Po2Te [P-3m1] by phonons alone in PBEsol, at 300 K, with spin-orbit coupling -> resistivity due to phonon scattering at 300 K, calculated with spin-orbit interaction 27.93 micro-ohm cm, conduction-electron mean free path at 300 K with spin-orbit effects included 5.0 nm
Pt4Zn3Ga [Pmmm] by phonons alone in PBEsol, at 300 K, with spin-orbit coupling -> resistivity due to phonon scattering at 300 K, calculated with spin-orbit interaction 5.72 micro-ohm cm, conduction-electron mean free path at 300 K with spin-orbit effects included 25.2 nm